Simulation summary

Within MACE-MPA-0 (machine-learned potential), orthorhombic NbOS (Cmmm) is found to have an energy of formation of -1.70 eV/atom.